According to transition-state theory with Eckart tunneling on CCSD(T)//ωB97X-D3(BJ), the protonolysis reaction TiBr3F(g) + HF(g) → TiBr2F2(g) + HBr(g) (remark: the same calculation in ωB97M-V missed its lab check on rates; its basis overbinds saddles with such heavy atoms, so the barrier is probably too low) has a log10 of the rate constant in cm³ molecule⁻¹ s⁻¹ (100 °C, high-pressure limit) of -18.8, a log10 of the rate constant in cm³ molecule⁻¹ s⁻¹ (200 °C, high-pressure limit) of -17.6, a log10 of the rate constant in cm³ molecule⁻¹ s⁻¹ (300 °C, high-pressure limit) of -16.8 and a log10 of the rate constant in cm³ molecule⁻¹ s⁻¹ (400 °C, high-pressure limit) of -16.2. According to DD-r2SCAN, the nitrogen-hafnium pair (N_{O}–Hf_{Y}) in C-type Y2O3 (energetically preferred configuration in each charge state) (remark: the supercell may bias an open shell's anisotropy; unreliable, as a carrier is only weakly bound; not checked against measurements) has a slope of the formation energy with tensile biaxial strain in the (001) plane (charge -1, Fermi level at the valence band top, minimum over orientations) of 16 meV/%, a slope of the formation energy with tensile biaxial strain in the (001) plane (charge -1, Fermi level at the valence band top, maximum over orientations) of 29 meV/%, a slope of the formation energy with tensile strain under uniaxial stress along [110] (charge -1, Fermi level at the valence band top, minimum over orientations) of -7 meV/% and a slope of the formation energy with tensile strain under uniaxial stress along [110] (charge -1, Fermi level at the valence band top, maximum over orientations) of 31 meV/%. At the DD-PBE0 on HSE06 geometries level, the fluorine-chlorine pair (F_{O}–Cl_{O}) in baddeleyite (ZrO2) (charge +1, spin 1/2, on the O site with 3 Zr at a mean 2.09 Å and the O site with 3 Zr at a mean 2.09 Å, about C1 symmetry, nucleus: Zr with 5 O at 2.11 to 2.21 Å, 1 F at 2.30 Å and 1 Cl at 2.45 Å, with the most spin) (remark: hardly checked against measurements for such a metal; the orbital term is left out, and may be large; the isotropic part lacks core polarization) shows an axial ⁹¹Zr hyperfine coupling b (A∥ = a + 2b) of 13.2 MHz. According to PBEsol ΔSCF on r2SCAN+rVV10 geometries, a C atom (in C5HF6O2; bonded to O and 2 C; one of 2 alike) of reacted hexafluoroacetylacetone (enol) (split into C5HF6O2 (on Ga) and H (on O)) on amorphous InGaZnO4 bearing 6.9 OH groups per square nanometer (surface coverage 0.86 nm⁻²) (remark: not checked against measurements; one small patch, and a learned potential made the glass; the surface is metastable, as it has a lower form; other products may be lower; less sure, as electrons probably drifted into a level that the hole pulls down) has a core-level C 1s binding-energy shift (relative to C bonded to O and 2 C in gaseous Hhfac, a mean over 2 such atoms) of -1.94 eV. At the r2SCAN+rVV10 level, the reaction Nb-O + HBr → Nb-Br + H-O of one molecule with one Nb-O bond in Nb2O5 (amorphous) (mean from a sample of 3 typical bonds) (remark: this method missed its lab check on reaction energies; a learned potential made the glass; the search is unsure in glasses with a metal; many such bonds gave no path; at some sites the attacked bond doesn't fully break) shows a reaction energy (from the free gas and the empty glass, negative if favourable) of -0.06 eV. At the RPBE//rev-vdW-DF2 level, the reaction SiHF3* → SiHF2* + F* on Co/Si-terminated CoSi2(110) (remark: it probably has a faster way to split) shows an activation barrier from the adsorbed reactant of 1.28 eV and an energy of the transition state relative to the gas-phase reactant of 1.35 eV. At the HSE06 level, an iridium dopant on an indium site (Ir_{In}) in zinc-blende InP (energetically preferred configuration in each charge state) shows a relaxation volume (charge +1, Fermi level at the valence band top) of -15.1 Å³, a relaxation volume (charge +1, Fermi level at the conduction band bottom) of -0.9 Å³, a slope of the formation energy with tensile biaxial strain in the (001) plane (charge +1, Fermi level at the valence band top, minimum over orientations) of 26 meV/%, a slope of the formation energy with tensile biaxial strain in the (001) plane (charge +1, Fermi level at the valence band top, maximum over orientations) of 78 meV/%, a slope of the formation energy with tensile strain under uniaxial stress along [110] (charge +1, Fermi level at the valence band top, minimum over orientations) of -15 meV/% and a slope of the formation energy with tensile strain under uniaxial stress along [110] (charge +1, Fermi level at the valence band top, maximum over orientations) of 41 meV/%. According to r2SCAN, a Zn atom (bonded to 5 O; 2.47 Å from the defect) at interstitial H (charge +1; as a hydroxyl; nearest metals Zn at 2.4 Å, Zn at 2.4 Å, Zn at 2.5 Å, Zn at 2.6 Å and In at 2.8 Å) in a-In-Zn-O (cation ratio In:Zn = 1:2) (remark: such values missed their lab check; a learned potential made the glass) has a quadrupole coupling C_Q of ⁶⁷Zn of -8.6 MHz and a field-gradient asymmetry η of 0.56.